MnRh2Al (space group Fm-3m) by WC → density of states N(E) averaged over approximately E_F ± 0.4 eV 0.574 states/eV per atom, spin polarization ratio near the Fermi energy 80.21 %, largest atomic spin magnetic moment 3.343 μ_B
Sr2PdZnAl6 (space group R-3, rhombohedral), Al-site In (In_Al), 1/24 substitution by r2SCAN+SOC → density of states N(E) averaged over approximately E_F ± 0.4 eV 0.260 states/eV per atom